CdZnS2 [Pmn21] by SevenNet-l3i5 (machine-learned potential) (remark: without LO-TO splitting) -> highest zone-center phonon frequency 296 cm⁻¹